DFT results

SrAu₂AgAl₂ in P-3m1 | r²SCAN | lattice constant a 4.417 Å | lattice constant c 7.525 Å | density 8.403 g/cm³ | mean distance to the nearest neighbour 2.748 Å | shortest distance between two atoms 2.570 Å
CdZn2O3 in I4/mmm, (110) surface, 9.0 Å film | r²SCAN | electron affinity 4.22 eV
CaFeNiAs₂ in I-4m2 | HSEsol (remark: not the ground state) | density of states within about 0.2 eV of the Fermi level 0.345 states/eV per atom | spin polarisation near the Fermi level -18.69 % | largest spin moment on one atom 3.021 μB
vanadium tetraphosphide in C2/c, (001) facet, film thickness 5.4 Å | MS1 | work function 5.15 eV
wurtsalt ZnZrN₂, (11-20) facet, film thickness 8.2 Å | HSE06 | mean distance to the nearest neighbour 1.970 Å | distance between the film's outermost nuclei 6.912 Å | shortest distance between two atoms 1.848 Å
Ba2SrReO6 in C2/m, (010) surface, 6.0 Å film | HSE06 | theoretical band gap 0.00 eV
WCu₄Al₃, film, in (110) orientation,, about 8 Å thick, with tantalum in place of the outermost aluminum | r²SCAN | density of states within about 0.2 eV of the Fermi level 0.589 states/eV per atom
gadolinium molybdate in P-42₁m, tantalum on the molybdenum site (Ta(Mo)) (site 1 of 2), 1 out of 6 | SCAN+rVV10 (remark: doubtful: it includes the strain energy of another functional's geometry) | substitution energy 0.41 eV
La₂NiIn₁₀ in I4/mmm, neutral lanthanum vacancy (V(La)), 26-atom supercell, referenced to the pure elements | MACE-MPA-0 (machine-learned potential) | formation energy 2.24 eV
Ag₅SF₄ in I4/m, (100) facet, film thickness 7.8 Å | vdW-DF-cx (remark: doubtful: it includes the strain energy of another functional's geometry) | surface energy 0.70 J/m2
FeCo₂Ni₂ in R-3m, (10-11) facet, film thickness 4.2 Å | SevenNet-l3i5 (machine-learned potential) | surface energy 1.97 J/m2
Mg₄Pd₃ in R-3, lithium on the palladium site (Li(Pd)), 1 out of 12 | r²SCAN | substitution energy 1.13 eV